MgAs2O4 (space group P42/mbc, no. 135), window: 120 400 | r2SCAN meta-GGA | Raman shift of the strongest line from 120 to 400 cm⁻¹ 349 cm⁻¹ | scattering efficiency S of the strongest band at Raman shifts from 120 to 400 cm⁻¹ 152.5 10⁻⁹ per cm and steradian | total Raman scattering efficiency in the 120–400 cm⁻¹ range (excluding LO modes) 383.9 10⁻⁹ per cm and steradian | Raman area ratio A_peak/A_total (strongest peak within 120–400 cm⁻¹ over full spectrum) 22 % | maximum phonon frequency ω_max at the Gamma point (no NAC) 854 cm⁻¹
BiPb2BrCl6 (space group Immm, no. 71) | r2SCAN meta-GGA | ε∞ 5.61
Nb3Re (space group P4/mmm) | DFT (PBEsol) | electrical resistivity of a square nanowire 8 nm wide at 300 K 14.7 uOhm cm
La3SbN (space group Pm-3m) | isotropic Eliashberg theory in PBEsol | superconducting Tc within the isotropic approximation to Eliashberg theory 4.8 K
PdBa3 (space group P-3m1, no. 164) | r2SCAN meta-GGA | density 4.17 g/cc | cohesive energy Ec 2.87 eV atom⁻¹
Y2In5Ge (space group Pmmm) | r2SCAN meta-GGA | formation energy per atom -0.50 eV atom⁻¹
BaHPO3 (space group R3m) | r2SCAN meta-GGA | ε∞ 2.87
Hg4Ca3Po (space group P-3m1, no. 164) | r2SCAN meta-GGA | net transport spin polarization along the majority-spin direction 0.0 % | minimum plasma energy ħω_p over all directions 0.29 eV | free-carrier plasma frequency along the direction where it is highest 3.83 eV | ρ0λ 36.4 10⁻¹⁶ Ω m² | ρ × λ (best axis) 24.4 10⁻¹⁶ Ω m² | Fermi velocity (RMS average) 6.08 10⁵ m/s